When polar orthorhombic HfO<sub>2</sub> (S.G. 29, Pca21), 3.12% O site vacancies, uncompensated (biaxially strained (0%) (111) film, Hf<sub>32</sub>O<sub>62</sub> cell, single-domain polarization reversal passing through the tetragonal phase) is calculated with DFT-PBEsol (remark: the same calculation in r2SCAN+rVV10 missed its lab check; real films switch at far lower fields), the intrinsic coercive field from the maximum slope of the switching path, forward is 18.8 MV/cm and the E<sub>c</sub> (intrinsic, max. path slope, backward) is 20.0 MV/cm.

When cleavage through a sheet of P on N sites in the (100) plane of cubic titanium nitride (TiN) (Fm-3m, no. 225) (1 P per 4 primitive 2D cells (2.79 nm⁻²), neutral cell, cleavage plane between layers 2.12 Å apart, both faces expose Ti and N) is calculated with DFT-r2SCAN (remark: not checked against measurements), the change in relaxed cleavage energy per phosphorus atom (energy of segregation from the crystal to the cleaved surface, negative means embrittlement) is -3.67 eV, the change in relaxed work of separation ΔW<sub>sep</sub>/W<sub>sep</sub>,0 relative to the pure crystal is -55.6 % and the relaxed work of separation W<sub>sep</sub> (both surfaces combined) is 1.314 J/m2.

When an O atom (bonded to 2 In; to 3 In without the defect; 1.92 Å from the defect) at an O vacancy with one H 3.6 Å away (charge -1; as H on metal; the missing O was bonded to 3 In; the metals nearest to the vacant site are Ga at 1.7 Å, In at 1.7 Å, In at 2.3 Å, In at 3.1 Å and In at 3.1 Å) in amorphous InGaZnO_x (In/Ga/Zn molar ratio 3/1/1) is calculated with HSE06 on r2SCAN geometries (remark: such values missed their lab check; a learned potential made the glass; it may ionize in a larger cell; metals trap two of the electrons, and in HSE06 such forms are almost never as stable as charge +1), the C_Q(¹⁷O) is 4.98 MHz.

We ran DFT-r2SCAN on an O atom (bonded to 4 In at 2.07 to 2.30 Å) in amorphous In-Zn mixed oxide with a molar In-to-Zn ratio of 2:1 (defect-free quenched configuration #3) (remark: such values missed their lab check; a learned potential made the glass) and found that its C_Q(¹⁷O) is -2.69 MHz and its asymmetry parameter of the nuclear quadrupole interaction is 0.59.

We ran HISS on a Te dopant on an O site in corundum (Al<sub>2</sub>O<sub>3</sub>) (total magnetization (μB): 1 for q = +3, 0 for q = +2, metastable minimum for q = +3) (remark: one charge is never the lowest (negative U)) and found that its ΔQ in the one-dimensional configuration coordinate diagram (+3/+2) is 2.40 amu^½ Å and its ΔR<sub>max</sub> between charge states +3 and +2 is 0.16 Å.

When a Ta atom (bonded to 5 Cl, and to O of the surface) of intact adsorbed TaCl5 on clean monoclinic HfO<sub>2</sub>(001) surface (adsorption density 0.95 nm⁻²) is calculated with HSE06 ΔSCF on r2SCAN+rVV10 geometries (remark: its lab check passed, but had no case like this; the surface is metastable, as it has a lower form; its calibration, in a metal, may not carry over; at best metastable, as a reacted form is lower; less sure for a transition metal in a compound), the Ta 4f7/2 binding energy (referenced to the vacuum level of the adsorbate-free surface, calibrated to one measured line) is 32.66 eV.

We ran DD-PBE0 on HSE06 geometries on Ca on Al's site next to Ca on Al's site in wurtzite AlN (P63mc) (charge +1, spin 3/2, about C1 symmetry, nucleus: N with 3 Al at 1.90 to 1.95 Å and 1 Ca at 2.19 Å, 3.46 Å from the atom with the most spin) (remark: the ground state is unsure) and found that its isotropic hyperfine parameter A<sub>iso</sub> of ¹⁴N is 7.97 MHz, its axial part b of the ¹⁴N hyperfine interaction (A∥ = a<sub>iso</sub> + 2b) is 11.9 MHz, its ¹⁴N NQCC is 4.96 MHz and its atomic spin population (Voronoi partitioning) is 0.742 electrons.

When a Si dangling bond (backed by two Si and one O) with added NH2 near the interface of La-doped HfO2/SiO2 on Si(001) (d = 0.4 Å into Si, interface 4: lower Si(001)/SiO<sub>2</sub>) is calculated with DFT-HSE06 (remark: one site in one model; the site was built around H, so may be tight; a lower structure may be missing; its depth differs with its charge; not checked against measurements), the E<sub>bind</sub> (>0 = bound) relative to free NH<sub>2</sub>•, charge 0 before and after is 4.37 eV, the binding energy (positive if bound) relative to a free NH<sub>2</sub> radical, Fermi level at the VBM of Si is 4.12 eV, the NH<sub>2</sub> binding energy vs. the free radical, positive when bound, E<sub>F</sub> at Si mid-gap is 4.37 eV and the energy released on binding a free NH<sub>2</sub> radical, Fermi level at the conduction band minimum of Si is 4.37 eV.

We ran r2SCAN+rVV10 on the reaction O-H* + SiMe(OMe)3 + MeNH2 → O-SiMe(OMe)2* + MeOH + MeNH2 (first ligand exchange) on (101) face of α-cristobalite (SiO<sub>2</sub>) bearing 4.9 single silanols (≡Si–OH) per square nanometre (lateral cell size 1.63 nm²) (remark: not checked against measurements) and found that its E<sub>coads</sub> of both molecules prior to reaction, negative for binding is -1.85 eV, its final-state energy with the by-product desorbed, referenced to the isolated reactants is -0.58 eV, its overall reaction energy at the most favourable site found (isolated reactants → isolated products) is -0.83 eV, its energy of reaction with all products still adsorbed, relative to the isolated reactants is -1.78 eV and its E<sub>des</sub>, both gas-phase products is 1.20 eV.

We ran BEEF-vdW on rev-vdW-DF2 geometries on an ordered monolayer of the amine C10H6F17N (R-NH2 → RNH2*, R = 1H,1H,2H,2H-perfluorodecyl) on clean cobalt (0001) surface (surface density 2.72 molecules per nm², 1 in each cell) (remark: not checked against measurements) and found that its average reaction energy per adsorbate (uncoated surface and gas as reference, negative = favourable) is -1.39 eV and its substrate workfunction (WF) before SAM deposition is 5.14 eV.

We ran r2SCAN on r2SCAN+rVV10 geometries on a surface W atom (bonded to 10 W, and to C and Al of the adsorbate; 0.1 Å above the adsorbate-free surface's top heavy atom) beside intact adsorbed AlMe2(OiPr) on bare W(110) surface (adsorption density 0.88 nm⁻²) (remark: at best metastable, as a reacted form is lower) and found that its Bader atomic charge q(W) in the electronic ground state is 0.11 e and its final-state partial charge on W from Bader analysis, including the charge of the core hole is -0.50 e.

When an O atom (neighbours Ga at 1.87 Å (which has 4 O), Zn at 1.99 Å (5 O), In at 2.22 Å (6 O), In at 2.29 Å (6 O)) in InGaZnO<sub>4</sub> (amorphous, quench rate = 3 K/ps) (melt-quench model no. 8, without defects, 1 eV smearing, energy calibration from the experimental ZnO peak position) is calculated with r2SCAN with a full core hole (remark: such values missed their lab check; a learned potential made the glass), the oxygen K-edge photoabsorption onset (defined by σ reaching 0.25 Mb) is 532.57 eV, the centre of gravity of the oxygen K-edge X-ray absorption spectrum over 528–548 eV is 538.65 eV, the O K-edge NEXAFS peak position (1st of 4) is 534.5 eV, the E<sub>peak</sub> (O K-edge XAS, 2nd of 4 peaks) is 537.2 eV, the O K-edge XANES peak position (peak 3 of 4) is 540.4 eV and the energy of the 4th of 4 peaks in the oxygen K-edge X-ray absorption spectrum is 547.0 eV.

When HCOOH* → HCO* + OH* on N(CH<sub>3</sub>)<sub>2</sub>-precovered Mo(110) (2.7 N(CH<sub>3</sub>)<sub>2</sub>/nm²) (lateral cell area: 1.12 nm²) is calculated with RPBE//rev-vdW-DF2 (remark: not checked against measurements), the reaction energy at infinite separation of the adsorbed species is -1.53 eV.

When the oxidative addition reaction [Cu(acac)] + CH<sub>3</sub>OH → [CuH(CH<sub>3</sub>O)(acac)] in the gas phase (acac: acetylacetonate) is calculated with ωB97M-V//ωB97X-D3(BJ), the Eckart tunnelling factor κ at 100 °C for the highest TS is 1, the Eckart tunnelling factor κ at 200 °C for the highest TS is 1, the Eckart tunnelling factor κ at 300 °C for the highest TS is 1 and the Eckart tunnelling factor κ at 400 °C for the highest TS is 1.

We ran RPBE//rev-vdW-DF2 on the reaction Rh(CH2CHCHCH2)(Cp)* → Rh(Cp)* + CH2CHCHCH2* on Rh(111) precovered with 12.7 H per nm² (1.57 nm² cell) (remark: an adsorbate's ring lies on the surface, and has nearly left its metal; an adsorbed state may be short-lived; no saddle was found on the path; the reactant is unbound in this method, so this means little) and found that its energy barrier of the proposed pathway from the adsorbed reactant is 1.19 eV.

When Ta-site Al at the (11-22) twin boundary in TaN (WC structure type) (0.84 nm² per solute atom) is calculated with DFT-PBEsol (remark: not checked against measurements; the solute relaxes over 1 Å off that site), the ΔE<sub>seg</sub> for the lowest-energy segregation site, bulk TaN substitutional reference (negative = attractive) is -1.34 eV.

When a surface O atom (bonded to 2 Zn, and to Mo of the adsorbate; 1.8 Å below the adsorbate-free surface's top heavy atom) beside intact adsorbed MoO2Cl2 on fluorinated wurtzite ZnO(10-10), with 11.9 F per nm² (coverage 0.75 per nm²) is calculated with r2SCAN+rVV10 (remark: the surface is metastable, as it has a lower form; partly dissociated, with a bond stretched by over 18%; at best metastable, as a reacted form is lower; a bond of the surface opens), the O–Zn bond length is 1.93 Å and the d(O–Mo_ads) is 1.91 Å.

We ran r2SCAN+rVV10 on bilayer GaSe (parallel orientation) at sliding coordinate 0.5 (0 = AbbA BccB, 1 = AbbA CaaC) (layers pressed together at 4 GPa, registry given from bottom to top, anions as capital letters) (remark: not checked against measurements) and found that its energy or enthalpy relative to AbbA BccB stacking is 46.85 meV per unit cell and its vertical distance between the nearest atomic planes of adjacent layers is 2.945 Å.

When the gas-phase protolysis PtF5I + HI → PtF4I2 + HF is calculated with ωB97M-V//ωB97X-D3(BJ), the Eckart tunnelling factor κ at 100 °C for the highest TS is 1, the Eckart tunnelling factor κ at 200 °C for the highest TS is 1, the Eckart tunnelling factor κ at 300 °C for the highest TS is 1 and the Eckart tunnelling factor κ at 400 °C for the highest TS is 1.

We ran harmonic transition-state theory on r2SCAN+rVV10//rev-vdW-DF2 on the reaction Ru(Me-amd)2(CO)2* + O* → Ru(Me-amd)(CO)2* + CH3NC(CH3)(O)NCH3* on Ru(0001) (Me-amd: N,N'-dimethylacetamidinate) (remark: the same calculation in rev-vdW-DF2 missed its lab check on barriers; a ligand is bound by another atom than usual; the saddle is only one stage's, and another may be higher; the barrier may be far too high, as the path may not begin at the reactant's lowest pose; DFT didn't follow the whole path) and found that its log10 of the reverse rate coefficient in s⁻¹ per surface site at 300 °C, for unit coverages of the reacting species is -2.3.

When one Ti atom adsorbed on 2% biaxially tensile-strained free-standing pristine monolayer 1H-WSe<sub>2</sub> (at the highest point of the minimum-energy path through the sheet) is calculated with r2SCAN+rVV10, the deformation energy, E<sub>def</sub>, of the 2D sheet is 5.09 eV.

We ran DFT-r2SCAN on Y diffusion via vacancies in cubic Al<sub>3</sub>Sc intermetallic (Pm-3m, no. 221) (starting from Y_Al + V_Al, lowest-energy pair with Y moved to the Sc site) and found that its Bader charge on Y at the saddle point is 1.07 e, its magnetic moment of Y at the transition state is 0 μ_B, its saddle-point relaxation volume is 21.5 Å^3, its minimum Y-Al distance at the transition state is 2.93 Å and its minimum Y-Sc distance at the transition state is 2.99 Å.

When gaseous GaMe(NCO) (name: (isocyanato)(methyl)gallium) is calculated with binary-encounter-Bethe (BEB) theory on G0W0 levels//ωB97X-D3(BJ) (remark: not checked against measurements), the electron ionization (EI) cross-section peak energy is 82 eV.

We ran LC-ωPBE-D3(BJ)/SMD//B3LYP-D4 with no outer waters on the aqueous equilibrium [Co(C3H2O4)(H2O)4]⁺ + C3H2O4²⁻ ⇌ [Co(C3H2O4)2(H2O)2]⁻ + 2 H2O (ligand, in any protonation state: malonate) (remark: the same calculation in ωB97M-V/SMD missed its lab check; the method's mean absolute error on like measurements is 10.4 log units) and found that its log10 of the stability constant at 25 °C is 22.3.

We ran DFT-r2SCAN on H_i in a-In-Ga-Sn-O (In:Ga:Sn = 4:1:1) (155-atom supercell, sample 4, E<sub>F</sub> at the CBM, referenced to ½H<sub>2</sub>) (remark: a learned potential made the glass; not checked against measurements) and found that its defect formation energy at the lowest-energy site, q = +1 is -1.71 eV and its ΔE<sub>f</sub>(q = -1) at the lowest-energy site, with q = -1 limited to the hydride is 1.11 eV.

When C trapped at a vacancy of Si in tetragonal tungsten silicide (WSi<sub>2</sub>) (I4/mmm, no. 139) (C with 1 Si and 4 W neighbors, incl. Si vacancy formation, μ_C from CH<sub>4</sub> with H<sub>2</sub> as product, μ_Si from pure Si) is calculated with r2SCAN+rVV10 on rescaled r2SCAN geometries (remark: not checked against measurements; vacancy energies converge slowly with the cell's size in this crystal), the heat of solution without zero-point correction is 5.03 eV and the zero-point-corrected dissolution energy (zero-point term from r²SCAN) is 4.43 eV.

When an H atom (neighbours Ga at 1.57 Å (which has 3 O); nearest O at 2.26 and 2.42 Å) at an O vacancy with one H 2.5 Å away (charge 0; as H on metal; the missing O was bonded to 2 Ga and 1 Zn; the metals nearest to the vacant site are Ga at 1.7 Å, Ga at 1.8 Å, Zn at 2.4 Å, Ga at 2.9 Å and Ga at 3.1 Å) in amorphous Ga-Zn mixed oxide with a molar Ga-to-Zn ratio of 5:1 is calculated with LAK on r2SCAN geometries (remark: a learned potential made the glass; this form is never the stable one in HSE06), the s-like net spin within the atom's PAW radius is 0.001 electrons.

When an O atom (bonded to 4 Zn; 3.01 Å from the defect) at an O vacancy holding one H (charge +1; as H on metal; the missing O was bonded to 1 In and 3 Zn; nearest metals Zn at 1.8 Å, In at 2.1 Å, Zn at 2.5 Å, Zn at 2.6 Å and Zn at 2.9 Å) in amorphous In-Zn oxide (In:Zn = 1:3) is calculated with LAK on r2SCAN geometries (remark: such values missed their lab check; a learned potential made the glass), the C_Q(¹⁷O) is -1.68 MHz.

We ran HSE06 on r2SCAN geometries on an In atom (bonded to 5 O at 2.09 to 2.28 Å) in amorphous In-Ga oxide (In:Ga = 3:1) (defect-free, quenched sample 7) (remark: such values missed their lab check, which had only other elements; a learned potential made the glass) and found that its indium-115 quadrupolar coupling C_Q is -218 MHz.

When the reaction Hf(NH)F4* → Hf(NH)F3* + F* on Hf/N-terminated HfN(100) is calculated with RPBE//rev-vdW-DF2 (remark: this method puts whole depositions too far uphill), the reaction energy at infinite separation of the adsorbed species is 0.51 eV.

We ran TASK on r2SCAN geometries on AlSb (F-43m) with Be on 1.56% of the Al sites (2.7×10²⁰ cm⁻³) (periodic array of neutral dopants, at the undoped r2SCAN+rVV10 lattice, no spin-orbit coupling) (remark: the same calculation in HSE06 missed its lab check) and found that its computed E<sub>g</sub>(doped) − E<sub>g</sub>(undoped), taken between host-like band edges is -0.021 eV.

When the cleavage of the Hf–O bond by aqueous F⁻ in the Hf(OH)F<sub>2</sub>-OHf(OH)<sub>3</sub> cluster model of HfO<sub>2</sub> (1 M etchant, 3 more waters treated explicitly, bond from the metal to the incoming group forms first) is calculated with r2SCAN-D4/SMD//B3LYP-D4 (remark: this method missed its lab check; the metal has fewer neighbors than in many solids, so may react far more easily than its film; the metal may hold too few waters; ωB97M-V's barriers on metals are below measured ones; forms with a further bridge, which can be much lower, were left out), the effective activation Gibbs energy at 25 °C (maximum rise above the lowest preceding minimum, reactants included) is 68.1 kJ/mol and the log10 k (Eyring, per bond, k in s⁻¹, 25 °C, 1 M etchant) is 0.9.